Crystal  Case  Theory  Remark  Result
dissociation of Ru(C₆H₆)(chd)* into Ru(C₆H₆)* and chd* on Ru(101̄1)  chd: 1,3-cyclohexadiene  harmonic transition-state theory on rev-vdW-DF2  this method missed its lab check on barriers; an adsorbate's ring lies on the surface, and has nearly left its metal; the path may rise further; only an estimate, as no saddle converged  log10(k_rev/s⁻¹) at 300 °C, per site at unit coverages -24.0
the reaction Al(C2H5)(MeCp)* → Al(C2H5)* + (MeCp)* on Al-terminated D023-ZrAl3(110)  -  harmonic transition-state theory on rev-vdW-DF2  this method missed its lab check on barriers; no saddle, as the path falls straight to the products  log10(k_rev/s⁻¹) at 300 °C, per site at unit coverages 10.1
Al–F bond cleavage in Al(CH₃CH(CH₂)CH₃)3F* to give Al(CH₃CH(CH₂)CH₃)3* and F* on the Al-terminated (100) surface of RuAl  -  harmonic transition-state theory on optB88-vdW//rev-vdW-DF2  the same calculation in rev-vdW-DF2 missed its lab check on barriers; only an estimate, as no saddle converged  log10(k_rev/s⁻¹) at 300 °C, per site at unit coverages 2.3
the reaction NiCl2* + H* → NiCl* + HCl* on Ni-terminated δ-Ni2Si(100) (axes b < a < c) precovered with 11.5 H per nm²  1.05 nm² cell  harmonic transition-state theory on RPBE//rev-vdW-DF2  an adsorbed state may be short-lived; the layer rearranges into a higher form than its reference, and a lower one may exist; the path's real top is probably higher; only an estimate, as no saddle converged  log10(k_rev/s⁻¹) at 300 °C, per site at unit coverages 5.1
AlH(CH₃)₂Cl_ads + Cu_ads → AlH(CH₃)Cl_ads + Cu(CH₃)_ads on the θ-CuAl₂(101) surface terminated by both Al and Cu  -  harmonic transition-state theory on r²SCAN+rVV10//rev-vdW-DF2  the same calculation in rev-vdW-DF2 missed its lab check on barriers; the saddle is only one stage's, and another may be higher; the barrier may be far too high, as the path may not begin at the reactant's lowest pose; DFT didn't follow the whole path  log10(k_rev/s⁻¹) at 300 °C, per site at unit coverages 5.4
the reaction Si2H6* → 2 SiH3* on Rh(111) precovered with 1.3 hfac per nm²  1.57 nm² cell, hfac: hexafluoroacetylacetonate  harmonic transition-state theory on rev-vdW-DF2  this method missed its lab check on clean surfaces' barriers; the path may rise further; only an estimate, as no saddle converged; further bonds break past the saddle  log10(k_rev/s⁻¹) at 300 °C, per site at unit coverages -29.7; base-10 logarithm of the reaction probability per incident gas molecule at 300 °C, if not blocked by the layer -3.3
reaction Sc(cyclo[CCHCHCHCH])Cp2* → ScCp2* + cyclo[CCHCHCHCH]* on Sc/Si-terminated ScSi(010) (axes c < a < b)  -  harmonic transition-state theory on rev-vdW-DF2  this method missed its lab check on barriers; the saddle has no imaginary mode on a rigid slab; the barrier may be too low, as DFT didn't follow the whole path  log10(k_rev/s⁻¹) at 300 °C, per site at unit coverages 5.7
reaction CHC* → CH* + C* on Ru/Si-terminated CsCl-type RuSi(110) precovered with 14.4 Si per nm²  slab cell with a surface area of 0.97 nm²  harmonic transition-state theory on optB88-vdW//rev-vdW-DF2  the same calculation in rev-vdW-DF2 missed its lab check on clean surfaces' barriers; the surface itself rearranges; an adsorbed state may be short-lived  log10(k_rev/s⁻¹) at 300 °C, per site at unit coverages -13.4
HCl(ads) → Cl(ads) + H(ads) on Al/Rh-terminated RhAl(110) with a preadsorbed Cl coverage of 6.9 nm⁻²  slab cell with a surface area of 1.01 nm²  harmonic transition-state theory on RPBE//rev-vdW-DF2  -  log10(k_rev/s⁻¹) at 300 °C, per site at unit coverages 4.2
the reaction SiF3CH3* → CH3* + SiF3* on Si-terminated Mo5Si3(110)  -  harmonic transition-state theory on RPBE//rev-vdW-DF2  -  log10(k_rev/s⁻¹) at 300 °C, per site at unit coverages -5.2; log10 of the fraction of gas-phase collisions with the surface that lead to reaction at 300 °C -24.6
loss of one H atom from adsorbed CH₃CH₂OH to the Mo(110) surface, leaving CH₃CH₂O* and H*, at an oxygen precoverage of 10.7 atoms per nm²  slab cell with a surface area of 1.12 nm²  harmonic transition-state theory on rev-vdW-DF2  this method missed its lab check on clean surfaces' barriers; the layer rearranges into a lower form than its reference; the layer has a lower arrangement that the search missed  log10(k_rev/s⁻¹) at 300 °C, per site at unit coverages -2.3
HCHO* → HCO* + H* on acac-precovered Ir(111) (3.1 acac/nm²)  1.61 nm² cell, acac: acetylacetonate  harmonic transition-state theory on r²SCAN+rVV10//rev-vdW-DF2  the same calculation in rev-vdW-DF2 missed its lab check on clean surfaces' barriers; the layer rearranges into a lower form than its reference; the layer has a lower arrangement that the search missed; the layer rearranges into a higher form than its reference, and a lower one may exist; the search may have missed a lower arrangement of the layer; the saddle is mainly another motion than the bond's breaking  log10(k_rev/s⁻¹) at 300 °C, per site at unit coverages 7.3